First-principles data

Formula  Symmetry  Case  Functional  Remark  Result
periodic anatase TiO2/HfO2 (100) heterostructure  -  3 and 1 cation planes in turn, stress-free, space group P21/m, the ideal anatase cell's axes, single domain at 0 K and fixed strain  DFT-LDA  the same calculation in r2SCAN+rVV10 missed its lab check  smallest principal component of the static permittivity tensor 23.6; intermediate principal static relative permittivity 55.3; static dielectric constant κ along the highest-permittivity principal axis 71.0
HfZrO4  No. 7  magnesium–tungsten defect pair (MgHf–WHf), polar orthorhombic phase, Hf and Zr in alternate (001) planes, charge +1, spin 1/2, about C1 symmetry, nucleus: O with 2 Zr at 2.04 to 2.12 Å and 1 Hf at 2.16 Å, 2.8 Å from the atom with the most spin  HSE06 hybrid DFT  -  Fermi contact hyperfine coupling a_iso of ¹⁷O -5.36 MHz; anisotropic part b of the ¹⁷O hyperfine interaction (A∥ = a_iso + 2b) -4.39 MHz; ¹⁷O quadrupole coupling constant 2.13 MHz; EFG asymmetry parameter η 0.81; Voronoi atomic spin population ρ 0.023 electrons; Ns↑ − Ns↓ in the atom's PAW sphere 0.001 electrons